Computed values

rVV10 run on Sr2LaNbO6 (space group C2/m) (remark: doubtful: it includes the strain energy of another functional's geometry) finished: formation energy = -3.19 eV/atom
N12 run on Ba2Ca2Hg4BiSb3 (space group Cm) (remark: doubtful: it includes the strain energy of another functional's geometry) finished: formation energy = -0.54 eV/atom
SOGGA11 run on Cr2TiTe2Se2 (space group Cm), -1.5% uniaxial strain along [100], other dimensions held finished: net magnetic moment = 0.89 μB/atom
PET-OMat-S (machine-learned potential) run on MnAu5 (space group Amm2) finished: elastic Debye temperature = 156.1 K
MS1 run on NbSn2S6 (space group R-3) finished: density of states within about 0.2 eV of the Fermi level = 0.254 states/eV per atom
r²SCAN+rVV10 run on Li2ReBr6 (space group P-31m) (remark: not the ground state) finished: bulk modulus = 16 GPa
evGW0@r²SCAN run on RbPbBi (space group P6_3mc), +2% biaxial strain in the (11-20) plane finished: calculated band gap = 0.42 eV
DFT-LDA run on C6Br4F8N2O6 (space group P-1) (remark: doubtful: it includes the strain energy of another functional's geometry) finished: formation energy = -0.92 eV/atom